First-principles data

DFT-r2SCAN run on diamond (carbon), H interstitial defect paired with a substitutional Sn atom, charge +1, nearly C3v symmetry, atom: the defect's H, with 1 C as neighbours finished: largest eigenvalue of the on-site force-constant matrix (all other atoms held fixed) = 38.3 eV/Å², middle eigenvalue of the on-site force-constant matrix with all other atoms held fixed = 6.77 eV/Å², on-site IFC (softest axis, other atoms fixed) = 6.28 eV/Å², EZP(H) − EZP(D) in the harmonic approximation = 104 meV